Simulation summary

rutile TiO2 ((101) film at 0% biaxial strain, space group I212121) was studied in PBEsol (remark: not checked against measurements; its symmetry isn't settled), where its energy of the strained cell relative to the stress-free cell equals 0.0 meV per formula unit and its mean of the two in-plane principal stresses (tension taken as positive) equals 0.0 GPa.

the perovskite phase of SrTiO3 ((001) film at +2% biaxial strain, space group Ima2) was studied in LDA (remark: not checked against measurements), where its energy of the strained cell relative to the stress-free cell equals 38.0 meV per formula unit and its mean of the two in-plane principal stresses (tension taken as positive) equals 4.9 GPa.

the perovskite phase of PbTiO3 ((001) film at +2% biaxial strain, space group Amm2) was studied in LDA (remark: not checked against measurements), where its energy of the strained cell relative to the stress-free cell equals 35.2 meV per formula unit and its mean of the two in-plane principal stresses (tension taken as positive) equals 3.1 GPa.

Sr3Ti2O7 (Ruddlesden-Popper) ((001) film clamped to the lattice of LaNiO3, space group Ccce) was studied in r2SCAN+rVV10 (remark: not checked against measurements), where its energy of the strained cell relative to the stress-free cell equals 154.5 meV per formula unit, its mean of the two in-plane principal stresses (tension taken as positive) equals -7.1 GPa and its biaxial strain (positive = tensile) equals -2.18 %.

perovskite BaTiO3 ((110) film at 0% biaxial strain, space group R3m) was studied in LDA (remark: not checked against measurements), where its energy of the strained cell relative to the stress-free cell equals -0.3 meV per formula unit and its mean of the two in-plane principal stresses (tension taken as positive) equals 0.1 GPa.

rutile-structured TiO2 ((100) film clamped to the lattice of RhO2, space group Pnn2) was studied in LDA (remark: not checked against measurements), where its energy of the strained cell relative to the stress-free cell equals 77.6 meV per formula unit, its mean of the two in-plane principal stresses (tension taken as positive) equals 5.8 GPa, its in-plane strain imposed via the basal lattice parameter (positive = tensile) equals -2.71 % and its in-plane strain ε_c imposed through lattice constant c (tensile > 0) equals 4.85 %.

Within PBEsol, Ba2HfO4 (Ruddlesden-Popper) ((001) epitaxial film at a biaxial misfit strain of +2%, P42/ncm phase) (remark: not checked against measurements; functionals give different space groups) is found to have an energy of the strained cell relative to the stress-free cell of 67.1 meV per formula unit and a mean of the two in-plane principal stresses (tension taken as positive) of 4.4 GPa.

Within PBEsol, rutile TiO2 with 2 Al for Ti and 1 O vacancy in 16 formula units (lowest arrangement found, (100) film at -1% biaxial strain, space group Cm) (remark: not checked against measurements; the rutile cell can't hold a distortion that may lower it) is found to have an energy of the strained cell relative to the stress-free cell of 5.7 meV per formula unit and a mean of the two in-plane principal stresses (tension taken as positive) of -3.0 GPa.